First-principles data

Sr2SiO4 in Fddd, (001) surface, 9.7 Å film by r2SCAN+D4 (remark: doubtful: it includes the strain energy of another functional's geometry) -> surface energy 0.89 J/m²
Bi<sub>2</sub>STeCl<sub>2</sub> in P3m1, No. 156, O dopant on a Cl site (site 1 of 2), 1 in 8 by mBEEF (remark: doubtful: it includes the strain energy of another functional's geometry) -> substitution energy 0.96 eV
SrPtPoO<sub>6</sub> in P312, No. 149 by PBEsol -> elastic constant C33 93.93 GPa, elastic constant C44 40.42 GPa, Poisson's ratio (Hill average) 0.305, longitudinal speed of sound in a polycrystal 4.522 km/s, transverse speed of sound in a polycrystal 2.397 km/s, elastic Debye temperature 324.2 K
Mg<sub>3</sub>Hf<sub>3</sub>Zr in P6<sub>3</sub>/m, No. 176, neutral native Zr interstitial, 28-atom cell by PBEsol -> density of states within about 0.4 eV of the Fermi level 0.792 states/eV per atom